First-principles data

a-InGaZnO4 (cooling rate 3 K/ps), Zn atom (bonded to 4 O; 3.22 Å from the defect) at interstitial H (charge -1; as H on metal; nearest metals Ga at 1.6 Å, In at 2.1 Å, Zn at 2.6 Å, Zn at 3.2 Å and Zn at 3.3 Å)
functional: r2SCAN
remark: such values missed their lab check; a learned potential made the glass; usually not the lowest form at this charge; includes a lasting rearrangement of the glass; the sign means little, as η is near 1
C_Q(⁶⁷Zn): 17.4 MHz
quadrupolar asymmetry parameter ηQ: 0.97